According to transition-state theory on optB88-vdW//r²SCAN+rVV10, the reaction O-H* + MoO2Cl2 → O-MoO2Cl* + HCl at a full inhibitor layer of 1,2,4-triazole (bound by triazole + OH* → C2H2N3* + H2O; 3.4 per nm²) on a-SiO2 slab with 4.1 surface OH per nm² (1.45 nm² cell, gas at 10 Pa) (remark: not checked against measurements; one patch of a glass that a learned potential made; the slab has a lower form; with estimated vibrations) has a log10 of the net turnover frequency in s⁻¹ at 250 °C, neglecting competing reactions of -14.4, a log10 of the net turnover frequency in s⁻¹ at 400 °C, neglecting competing reactions of -11.3 and a log10 of the net turnover frequency in s⁻¹ at 550 °C, neglecting competing reactions of -9.2.